Calculated properties

Crystal	System	Method	Remark	¹⁷O isotropic hfcc [MHz]	Principal value of A(¹⁷O) with the smallest magnitude [MHz]	¹⁷O hyperfine coupling A_yy (intermediate-magnitude principal value) [MHz]	¹⁷O hyperfine principal value (largest in magnitude) [MHz]
amorphous indium-gallium oxide (1:1 In:Ga)	O atom (neighbours Ga at 1.84 Å (which has 4 O), In at 2.05 Å (3 O), In at 2.19 Å (5 O); 1.9 Å from the defect) at an O vacancy with one H 3.4 Å away (charge 0; as H on metal; the missing O was bonded to 3 In and 1 Ga; the metals nearest to the vacant site are In at 1.6 Å, Ga at 2.2 Å, In at 2.3 Å, In at 3.3 Å and Ga at 3.6 Å)	r²SCAN	not checked against measurements; a learned potential made the glass; this form is never the stable one in HSE06	-36.5	-22.0	-22.2	-65.3
amorphous InGaZnO_x (In/Ga/Zn molar ratio 1/1/2)	O atom (neighbours Ga at 1.83 Å (which has 3 O), Zn at 1.95 Å (4 O), Zn at 2.09 Å (4 O), In at 2.39 Å (5 O); 2.63 Å from the defect) at an O vacancy with one H 4.0 Å away (charge 0; as H on metal; the missing O was bonded to 2 In and 2 Zn; the metals nearest to the vacant site are Ga at 1.8 Å, In at 2.0 Å, Zn at 2.1 Å, Zn at 2.8 Å and Zn at 3.3 Å)	LAK on r2SCAN geometries	not checked against measurements; a learned potential made the glass; this form is never the stable one in HSE06	-72.0	-53.0	-53.0	-109
amorphous InGaZnO_x (In/Ga/Zn molar ratio 3/2/1)	O atom (neighbours Ga at 1.85 Å (which has 3 O), Ga at 1.92 Å (4 O), Zn at 2.48 Å (5 O), In at 2.49 Å (6 O); 2.53 Å from the defect) at an O vacancy with one H 3.4 Å away (charge 0; as H on metal; the missing O was bonded to 2 In and 2 Ga; the metals nearest to the vacant site are Ga at 1.9 Å, In at 2.0 Å, Zn at 2.2 Å, Ga at 2.9 Å and Zn at 3.7 Å)	r²SCAN	not checked against measurements; a learned potential made the glass; this form is never the stable one in HSE06	-48.1	-36.4	-36.7	-71.3
amorphous InGaZnO_x (In/Ga/Zn molar ratio 1/2/1)	O atom (neighbours Ga at 1.92 Å (which has 4 O), In at 2.23 Å (4 O), In at 2.23 Å (6 O); 3.18 Å from the defect) at an O vacancy with one H 3.8 Å away (charge 0; as H on metal; the missing O was bonded to 1 In and 2 Ga; the metals nearest to the vacant site are In at 1.5 Å, Ga at 1.8 Å, Zn at 2.3 Å, Ga at 2.8 Å and Zn at 3.7 Å)	LAK on r2SCAN geometries	not checked against measurements; a learned potential made the glass; this form is never the stable one in HSE06	-40.1	-24.3	-24.9	-71.0
amorphous gallium-zinc oxide (1:5 Ga:Zn)	O atom (neighbours Zn at 1.82 Å (which has 3 O), Zn at 1.94 Å (4 O), Zn at 1.94 Å (4 O); 3.07 Å from the defect) at an O vacancy with one H 2.4 Å away (charge 0; as H on metal; the missing O was bonded to 1 Ga and 3 Zn; the metals nearest to the vacant site are Ga at 1.7 Å, Zn at 2.1 Å, Zn at 2.1 Å, Zn at 2.5 Å and Ga at 3.2 Å)	LAK on r2SCAN geometries	not checked against measurements; a learned potential made the glass; this form is never the stable one in HSE06	-37.9	-27.8	-28.3	-57.5
a-InGaZnO4 (cooling rate 270 K/ps)	O atom (neighbours Zn at 1.97 Å (which has 4 O), In at 2.18 Å (6 O), In at 2.21 Å (5 O), In at 2.27 Å (4 O); 2.56 Å from the defect) at an O vacancy with one H 3.7 Å away (charge 0; as H on metal; the missing O was bonded to 2 In and 1 Ga; the metals nearest to the vacant site are In at 2.0 Å, Zn at 2.2 Å, Zn at 2.6 Å, Zn at 2.7 Å and Ga at 2.9 Å)	LAK on r2SCAN geometries	not checked against measurements; a learned potential made the glass; it may ionize in a larger cell	-142	-128	-129	-169
amorphous InGaZnO_x (In/Ga/Zn molar ratio 2/1/3)	O atom (neighbours Zn at 2.06 Å (which has 4 O), In at 2.20 Å (5 O), In at 2.24 Å (5 O), In at 2.53 Å (6 O), In at 2.54 Å (6 O); 2.89 Å from the defect) at an O vacancy with one H 2.1 Å away (charge 0; as H on metal; the missing O was bonded to 2 In, 1 Ga and 1 Zn; the metals nearest to the vacant site are In at 1.7 Å, In at 1.8 Å, Ga at 2.5 Å, Zn at 2.6 Å and Zn at 3.2 Å)	r²SCAN	not checked against measurements; a learned potential made the glass; this form is never the stable one in HSE06	-29.9	-19.7	-19.8	-50.0
amorphous indium-gallium oxide (1:2 In:Ga)	O atom (neighbours In at 2.04 Å (which has 4 O), In at 2.11 Å (4 O), In at 2.24 Å (6 O); 3.38 Å from the defect) at an O vacancy holding one H (charge 0; as H on metal; the missing O was bonded to 1 In and 2 Ga; nearest metals Ga at 1.8 Å, In at 2.2 Å, Ga at 2.3 Å, Ga at 3.3 Å and Ga at 3.7 Å)	LAK on r2SCAN geometries	not checked against measurements; a learned potential made the glass; this form is never the stable one in HSE06	-73.0	-55.0	-56.0	-110
amorphous In-Ga oxide (In:Ga = 1:5)	O atom (neighbours Ga at 1.87 Å (which has 4 O), Ga at 1.89 Å (4 O), In at 2.17 Å (4 O); 6.4 Å from the defect) at an O vacancy holding one H (charge 0; as H on metal; the missing O was bonded to 1 In and 2 Ga; nearest metals Ga at 1.9 Å, In at 2.2 Å, Ga at 2.3 Å, Ga at 3.1 Å and Ga at 3.5 Å)	HSE06 on r2SCAN geometries	not checked against measurements; a learned potential made the glass; this form is never the stable one in HSE06	-68.5	-59.2	-59.2	-87.1
amorphous Ga-Zn oxide (Ga:Zn = 1:1)	O atom (neighbours Ga at 1.85 Å (which has 4 O), Ga at 1.86 Å (3 O), Zn at 1.91 Å (4 O); 2.82 Å from the defect) at an O vacancy holding one H (charge 0; as H on metal; the missing O was bonded to 1 Ga and 2 Zn; nearest metals Ga at 1.7 Å, Zn at 2.0 Å, Zn at 2.1 Å, Ga at 2.9 Å and Zn at 3.3 Å)	r²SCAN	not checked against measurements; a learned potential made the glass; it may ionize in a larger cell; this form is never the stable one in HSE06	-92.0	-86.0	-87.0	-104
amorphous InGaZnO_x (In/Ga/Zn molar ratio 3/1/1)	O atom (neighbours In at 2.12 Å (which has 4 O), In at 2.21 Å (6 O), In at 2.26 Å (5 O), In at 2.27 Å (6 O); 2.71 Å from the defect) at an O vacancy holding one H (charge 0; as H on metal; the missing O was bonded to 3 In; nearest metals In at 2.0 Å, In at 2.1 Å, In at 2.1 Å, Ga at 3.5 Å and In at 3.8 Å)	r²SCAN	not checked against measurements; a learned potential made the glass; it may ionize in a larger cell; this form is never the stable one in HSE06	-60.1	-50.7	-51.1	-78.3
amorphous gallium-zinc oxide (2:1 Ga:Zn)	O atom (neighbours Ga at 1.83 Å (which has 3 O), Zn at 1.90 Å (3 O), Zn at 1.92 Å (4 O); 2.26 Å from the defect) at an O vacancy holding one H (charge 0; as H on metal; the missing O was bonded to 2 Ga and 1 Zn; nearest metals Ga at 1.7 Å, Ga at 1.9 Å, Zn at 2.0 Å, Zn at 3.1 Å and Ga at 3.3 Å)	r²SCAN	not checked against measurements; a learned potential made the glass; it may ionize in a larger cell; this form is never the stable one in HSE06	-30.4	-21.5	-21.8	-47.8